We ran GGA-PBE on a trigonal iron silicide Fe2Si(10-10) slab in No. 164 (13.6 Å thin film) and found that its surface energy is 2.14 J/m^2.

We ran WC on the point defect Ge_{Si} in C40 TaSi2 (16.7% Ge-doped) and found that its D(E) averaged from about 0.4 eV below to about 0.4 eV above EF is 0.301 states/eV per atom.